GeSi4 (C2/m), neutral Si vacancy (site 2 of 4), 30-atom cell, Si-rich
functional: DFT (LDA)
remark: doubtful: it includes the strain energy of another functional's geometry
energy of formation: 3.50 eV

rhombohedral ordered Zn0.5Cd0.5Ga0.5Al1.5O4 (R3m), neutral Zn on the Al site, 28-atom cell, μ_i = μ_i(pure element)
functional: DFT (r2SCAN)
remark: doubtful: it includes the strain energy of another functional's geometry
energy of formation: 6.05 eV

cubic ordered Mg0.25Zn0.75Te (P-43m), neutral Mg vacancy, 32-atom cell, μ_i = μ_i(pure element)
functional: DFT (PBE)
energy of formation: 3.06 eV

InAlPSb (Pmm2), neutral Sb-on-Al antisite, 32-atom cell, from the pure elements
functional: PET-OMat-S (machine-learned potential)
energy of formation: 1.57 eV